Calculated properties

1. ordered Sn$_{1.5}$Si$_{1.5}$N$_{4}$ (Pm, no. 6): PET-OMat-S (machine-learned potential) E$_{form}$ -0.33 eV/atom
2. ordered Ba$_{0.5}$Ca$_{0.5}$ZrO$_{3}$ (P4/mmm, no. 123): PBE0 calculated energy gap 5.49 eV